## 4H-SiC, C-site Ca, 4H polytype, hexagonal (h) C site, charge -1, 1 unpaired electron, Ca relaxed off the site, no free-carrier scattering, 1e20 defects/cm³
r2SCAN + T-matrix and Boltzmann transport results
remark: this method missed its lab check on dopants that give free carriers; the defect's scattering is probably a little low; leaves out scattering by the defect's spin or reorientation; rough, as an atom is too loosely held to be harmonic; its structure depends on the supercell's size
κ_lat perpendicular to c at 300 K: 149 W m-1 K-1
κ_ph(300 K) along c: 137 W m-1 K-1